Calculated properties

| Formula | System | Functional | Remark | Saturation density of molecules, until sites are exhausted or further molecules bind over 1.2 eV more weakly than the first [molecules per nm²] |
|---|---|---|---|---|
| amorphous SiO2 with 4.1 Si-CH3 per nm² | inhibitor layer of aniline (bound by aniline → C6H6N* + H*, opening a bond of the surface), 1.45 nm² cell | ωB97M-V//r²SCAN+rVV10 | r2SCAN+rVV10 missed its lab check on layers' densities and losses; one patch of a glass that a learned potential made; sensitive to the site; the slab may have a lower form; this layer may not form | 2.8 |